Calculated properties

Q: What does LDA+U give for Pd₂GeO₆ (space group C2/m)?
A: The atomic volume is 11 Å³/atom.

Q: What does r2SCAN give for BiIn₂AgS₂ (space group I-4m2)?
A: The ρ_calc is 5.863 g/cm3, the mean nearest-neighbor separation is 2.616 Å, the lattice parameter a is 4.379 Å, the c is 18.03 Å and the ⟨d⟩ from the Bi site to its 4 NNs is 2.844 Å.

Q: What does evGW@r²SCAN give for AlAuSe₂ (space group I-42d) (at the lattice parameters of AgAlSe₂)?
A: The computed bandgap energy is 1.2 eV.

Task: estimate the PBEsol result for CuRuMo (space group I4mm).
Answer: in-plane ρ0 × λ (⊥ c) 9.796 10⁻¹⁶ Ω m² and out-of-plane (c-axis) ρλ product 13.77 10⁻¹⁶ Ω m²